Simulation summary

the product complex for the gas-phase ligand-exchange reaction MoO2Br2 + Al(C2H5)3 → MoO2(C2H5)Br + Al(C2H5)2Br (S = 0) was studied in PBE0-D3(BJ)//ωB97X-D3(BJ) (remark: not checked against measurements), where its relative enthalpy at 298 K (vs. separated reactants) equals -168.3 kJ mol⁻¹. gaseous Li(allyl) (name: (allyl)lithium) was studied in CCSD(T)//ωB97X-D3(BJ) (remark: not checked against measurements), where its vertical ionization potential equals 6.84 eV and its adiabatic ionization potential equals 6.45 eV. the gas-phase dissociative electron attachment e⁻ + SiBr(NMe2)3 → Si(NMe2)3 + Br⁻ was studied in B2GP-PLYP-D3(BJ)//ωB97X-D3(BJ) (remark: not checked against measurements), where its thermochemical threshold at 0 K equals 1.13 eV. Within r²SCAN ΔSCF on r²SCAN+rVV10 geometries, a C atom (bonded to 3 H and C) of intact adsorbed acetic acid on Cu(111) (clean surface) (surface coverage 1.14 nm⁻²) (remark: not checked against measurements; the hole is probably overscreened in this small cell; a charge-transfer final state, so the main line may lie higher) is found to have a C 1s core-level shift relative to C bonded to 3 H and one C in gas-phase AcOH after adding the work function of the adsorbate-free surface of -0.46 eV and a final-state part of ΔBE(C 1s) vs. C bonded to 3 H and C in AcOH(g) (work function Φ of the adsorbate-free surface added) of -1.56 eV. Within transition-state theory on r²SCAN+rVV10, the etch step (*O)2SiF2 + HCl(g) + H2O(g) → (*O)SiClF2 + *OH + H2O(g) (HCl breaking the Si-O back bond, with H2O as the proton's relay; once the site has reacted with 1 HF) on amorphous SiO2 with an OH coverage of 4.1 nm⁻² (1.45 nm² cell, Si site starting with 1.57 and 1.58 Å bonds to F and 1.59 and 1.61 Å bonds to O) (remark: this method missed its lab check on barriers; one patch of a glass that a learned potential made; one site of one small amorphous model; the products lie above the transition state; the surface is metastable, as it has a lower form) is found to have a log10 k (k in s⁻¹) at 25 °C, starting from the adsorbed state of -4.7, a log10 k (k in s⁻¹) at 250 °C, starting from the adsorbed state of 2.2 and a log10 k (k in s⁻¹) at 600 °C, starting from the adsorbed state of 5.8. Within PBEsol + transition-state theory with r²SCAN vibrations, Ru2Si [Pnma, No. 62] (off-stoichiometric, +0.2 at.% Ru) (remark: the same calculation in r2SCAN missed its lab check on diffusion in compounds; a lower path may exist) is found to have an activation energy for net-transport (non-tracer) diffusion of Si along the c axis at 300 °C of 4.66 eV, a log10 of the mass-transport (non-tracer) diffusion coefficient of Si along the c axis in cm²/s at 100 °C of -60.6, a log10 of the mass-transport (non-tracer) diffusion coefficient of Si along the c axis in cm²/s at 300 °C of -39.0 and a log10 of the mass-transport (non-tracer) diffusion coefficient of Si along the c axis in cm²/s at 400 °C of -32.9. Within r²SCAN-D4//ωB97X-D3(BJ), the Mo(CO)2(NH3) + CO dissociation channel of the isolated Mo(CO)3(NH3) molecule (remark: not checked against measurements; a ground state's spin is unsure) is found to have a BDE(0 K) of 2.88 eV. the gas-phase dissociative ionization e⁻ + Rh(hfac)(C2H4)2 → Rh(C2H4)2⁺ + hfac + 2 e⁻ (hfac: hexafluoroacetylacetonato) was studied in B2GP-PLYP-D3(BJ)//ωB97X-D3(BJ) (remark: not checked against measurements; a ground state's spin is unsure), where its thermochemical threshold at 0 K equals 11.24 eV. Within ωB97M-V//ωB97X-D3(BJ), the gas-phase reaction RuCl3(NH2)⁻ → RuCl3 + NH2⁻ (remark: not checked against measurements; a ground state's spin is unsure) is found to have a reaction energy for dissociation at 0 K of 5.22 eV. Within harmonic transition-state theory on r²SCAN+rVV10//rev-vdW-DF2, the reaction Mo(CH2CHCH2)Cp(CO)2* → Mo(cyclo[CCHCHCHCH])(CH2CHCH2)(CO)2* + H* on Mo(110) precovered with 1.7 CH2CHCH2 per nm² (1.75 nm² cell) (remark: the same calculation in rev-vdW-DF2 missed its lab check on clean surfaces' barriers; an adsorbed state may be short-lived; may be too fast, as any rise to the separated fragments isn't counted) is found to have a log10 of the rate constant of the forward reaction in s⁻¹ at 200 °C of 1.5, a log10 of the rate constant of the forward reaction in s⁻¹ at 300 °C of 3.4 and a log10 of the rate constant of the forward reaction in s⁻¹ at 400 °C of 4.8. P on In's site in bixbyite In2O3 [Ia-3] (charge +2, on the In site with 6 O at 2.13 to 2.23 Å, atom: O with 1 P at 1.56 Å, 1.6 Å from the defect) was studied in r²SCAN ΔSCF (remark: such values missed their lab check), where its O 1s core-level shift relative to the perfect crystal equals 1.87 eV, its O 1s initial-state CLS vs. defect-free bulk equals 1.16 eV and its screening contribution to the O 1s binding-energy shift with respect to the pristine crystal equals 0.71 eV. Within r²SCAN molecular dynamics, one impact of a neutral 50 eV Ar atom on bare Si0.5Ge0.5(100)-p(2×2) with asymmetric dimers (incident at 75° from the normal, on a line that passes 1.98 Å from Ge at the top and 1.95 Å from Si 0.9 Å below the top, slab at 0 K) (remark: not checked against measurements; the error in the total energy is over a tenth of the energy lost; one trajectory, not a mean) is found to have a reflected Ar kinetic energy of 48.81 eV and an energy ratio E_1/E_0 of the scattered Ar projectile of 97.6 %. Interstitial Ta in Si2ON2 [Cmc21] (with the pure elements as reservoirs) was studied in rev-vdW-DF2 with HSE06 band edges (remark: a lower state may be missing; not checked against measurements), where its defect formation enthalpy with the Fermi energy at midgap equals 6.20 eV and its thermodynamically stable charge state at E_F = E_VBM + E_g/2 equals 0.00 e. The reaction MoO2Cl2 → MoO2Cl* + Cl* at a full inhibitor layer of acetic acid (bound by AcOH → C2H3O2* + ½ H2; 7.6 per nm²) on bare Ru(0001) slab (at a gas pressure of 10 Pa, in a 1.57 nm² simulation cell) was studied in transition-state theory on rev-vdW-DF2//r²SCAN+rVV10 (remark: not checked against measurements; the adsorbed precursor is ionized, so this holds only at about one per cell; the inhibitors move aside, over an unknown barrier; with estimated vibrations), where its Arrhenius activation energy referenced to the adsorbed state at 400 °C equals 1.70 eV, its log10 of the surface reaction rate constant relative to the adsorbed state, k in s⁻¹, T = 400 °C equals -0.4 and its log10 of the one-way (forward) rate per site in s⁻¹ at 400 °C, with no reverse reaction equals -9.0. the aqueous Zr(OH)2F-OZr(OH)3 + HF + H3O⁺ reaction (Zr–O cleavage, ZrO2 cluster model) (3 additional explicit water molecules, 1 M preassociated etchant, incoming ligand binds to the metal first) was studied in LC-ωPBE-D3(BJ)/SMD//B3LYP-D4 (remark: this method missed its lab check; includes the metal's uptake of water; the metal may hold too few waters; forms with a further bridge, which can be much lower, were left out), where its G_rel of the reactant complex (RC) at 25 °C, with the infinitely separated reactants set to zero equals -108.8 kJ mol⁻¹, its relative Gibbs energy of TS1 (Zr-F formation, 25 °C, separated reactants taken as zero) equals -90.0 kJ mol⁻¹, its relative Gibbs energy of intermediate 1 (bond intact, new group other than H2O on the metal center, 25 °C, separated reactants = 0) equals -163.3 kJ mol⁻¹, its free energy of the second transition state (2 hydrogen transfers) with respect to the isolated reactants at 25 °C equals -114.0 kJ mol⁻¹, its relative free energy of the bond-intact second intermediate bearing a new non-aqua ligand on the metal (25 °C, sum of isolated reactants set to zero) equals -176.3 kJ mol⁻¹ and its ΔG of INT3 vs. separated reactants (bond intact, new ligand other than H2O on the metal, 25 °C) equals -122.4 kJ mol⁻¹. Within LAK on r²SCAN geometries, a Zn atom (bonded to 4 O and 1 H; to 4 O without the defect; 1.74 Å from the defect) at interstitial H (charge -1; as H on metal; nearest metals Zn at 1.6 Å, Zn at 1.7 Å, Ga at 2.5 Å, Ga at 2.8 Å and In at 3.5 Å) in amorphous-phase InGaZnO4 (remark: such values missed their lab check; a learned potential made the glass; usually not the lowest form at this charge; includes a lasting rearrangement of the glass) is found to have a ⁶⁷Zn quadrupolar coupling constant C_Q of 27.2 MHz. rock salt ZnO with uncompensated vacancies on 6.25% of the O sites (fully relaxed Zn48O45 supercell) was studied in r2SCAN (remark: not checked against measurements; an electronic state is unsure), where its lattice constant a equals 4.259 Å. Within r²SCAN-D4//ωB97X-D3(BJ), the gas-phase dissociative electron attachment e⁻ + InMe2(OPh) → InMe2 + OPh⁻ (remark: not checked against measurements) is found to have a thermochemical threshold at 0 K of 0.55 eV. Within LC-ωPBE-D3(BJ)/SMD//B3LYP-D4 with no outer waters, the aqueous reaction of the singlet octahedral complex [GeCl4(OH)(H2O)]⁻ to give the singlet trigonal-bipyramidal complex [GeCl4(OH)]⁻ (mass-balanced with liquid-phase water) (remark: not checked against measurements) is found to have a standard free energy change ΔG° at 25 °C of -28.3 kJ mol⁻¹. A pair made of an O-for-N substitution and a N-site vacancy in AlN (charge +1, spin 1/2, about Cs symmetry, nucleus: Al with 3 N at 1.85 to 1.86 Å and 1 O at 1.90 Å, 3.19 Å from the atom with the most spin) was studied in DD-PBE0 on HSE06 geometries, where its aluminum-27 nuclear quadrupole coupling eQV_zz/h equals 14.2 MHz and its Voronoi spin population of the atom equals 0.006 electrons. A metal with a share of the trapped electrons at an O vacancy (charge 0) in amorphous InZnO_x (In/Zn = 5/1) was studied in r²SCAN ΔSCF (remark: not checked against measurements; a learned potential made the glass; most sites may ionize in a larger cell; some sites aren't minima in HSE06; some sites include a lasting rearrangement of the glass), where its In 3d BE shift vs. the defect-free film's In mean (average of 10 In sites) equals -0.33 eV, its minimum In 3d core-level binding-energy shift over 10 In sites (relative to the In mean in the defect-free film) equals -0.69 eV, its In 3d BE shift vs. the defect-free film's In mean (highest of 10 sites occupied by In) equals 0.37 eV, its site-to-site variation (1σ) in the In 3d core-level shift across the 10 sites where the atom in question is In equals 0.32 eV, its In 3d BE shift vs. the defect-free film's In mean (average of the 3 sites with 3 O as bonded neighbors) equals -0.30 eV and its In 3d BE shift vs. the defect-free film's In mean (average of the 3 sites with 4 O as bonded neighbors) equals -0.24 eV. Dimethylbis(methylcyclopentadienyl)hafnium adsorbed on hydroxylated m-ZrO2(-111) surface (4.5 bridging OH/nm²) (at a gas pressure of 10 Pa, in a 1.33 nm² simulation cell) was studied in transition-state theory on HSE06-D3(BJ)//r²SCAN+rVV10 (remark: not checked against measurements), where its common logarithm of the fraction of sites occupied by the intact molecule at equilibrium at 250 °C, disregarding reactions equals -1.7. A pair made of a Sr-for-Hf substitution and interstitial H in monoclinic HfO2 (q = -1, point group C1) was studied in HSE06 at r²SCAN's lattice, where its d(H–O) at the defect equals 0.968 Å and its H...O separation between the hydrogen of the defect and the closest acceptor it points towards equals 1.933 Å. Within rev-vdW-DF2 with HSE06 band edges, Sn at a substitutional site in Ge (each chemical potential set to the energy per atom of the pure element) (remark: an unsure finite-size correction; not checked against measurements) is found to have a defect formation enthalpy with the Fermi energy at midgap of 0.43 eV and a thermodynamically stable charge state at E_F = E_VBM + E_g/2 of 0.00 e. Within r²SCAN+rVV10//rev-vdW-DF2, the reaction CH2OH* → HCHO* + H* on Co/Si-terminated CoSi2(110) (remark: not checked against measurements) is found to have a Δ_rE for separately adsorbed species of -0.79 eV. the perovskite polymorph of LaAlO3 (biaxially strained (111) film, ε = +2%, space group R-3c) was studied in DD-PBE0 on r²SCAN+rVV10 geometries (remark: not checked against measurements), where its calculated band gap equals 5.8 eV. Within PBEsol + Landauer transport, the Σ21 (111) twist grain boundary in fcc Au (remark: the same calculation in r2SCAN missed its lab check) is found to have an AR of 0.149 fΩ m², a mean electron reflection probability of 11.1 % and an area-normalized Landauer conductance of 0.7467 ×10¹⁵ S/m². Within r2SCAN, an O vacancy near the interface of amorphous SiO2 on amorphous InGaZnO4 (model 2) (4.4 Å into the amorphous SiO2 from interface 1, at a site bonded to 2 Si) (remark: one site in one model; a metastable level in HSE06; the same calculation in HSE06 missed its lab check) is found to have a thermodynamic charge-state transition energy (+1/0) measured from the valence band top of amorphous InGaZnO4 of 0.66 eV. free-standing GaS monolayer with Cl at the S site was studied in rev-vdW-DF2, where its equilibrium charge state at midgap equals 1 e. Within LAK on r²SCAN geometries, an O atom (bonded to 1 Ga and 3 Zn; 3.07 Å from the defect) at interstitial H (charge -1; as H on metal; nearest metals Zn at 1.6 Å, Zn at 1.8 Å, Zn at 2.6 Å, Ga at 2.9 Å and Zn at 3.2 Å) in amorphous Ga-Zn oxide (Ga:Zn = 1:5) (remark: such values missed their lab check; a learned potential made the glass; usually not the lowest form at this charge) is found to have a nuclear quadrupole coupling constant C_Q of ¹⁷O of -2.93 MHz. Within harmonic transition-state theory on RPBE//rev-vdW-DF2, AlBr2Cl(ads) → AlBr2(ads) + Cl(ads) on Al3Sc(111) with mixed Al/Sc termination is found to have a log10 of the rate constant of the forward reaction in s⁻¹ at 200 °C of 10.0, a log10 of the rate constant of the forward reaction in s⁻¹ at 300 °C of 10.4, a log10 of the rate constant of the forward reaction in s⁻¹ at 400 °C of 10.7, a log10 of the reverse rate constant in s⁻¹ at 300 °C, per site at unit coverages of 9.3 and a log₁₀ of the surface reaction probability per collision from the gas phase at 300 °C of 0.0. Within r2SCAN, a pair made of a C-on-Si antisite defect and a Ti-for-Si substitution in 4H-SiC (4H polytype, charge 0, C1 symmetry, local vibrational mode: the highest of 5 found about its light atoms, mostly of atoms other than the defect's C, in a phonon gap) (remark: its lab check passed, but had no case like this; the defect has a further local mode, which wasn't calculated) is found to have a ν_harm of 713 cm-1, a harmonic frequency with ¹³C substituted for ¹²C at the defect C atom of 711 cm-1 and an ω_harm (¹²C → ¹³C at one C 1.66 Å from defect C) of 705 cm-1.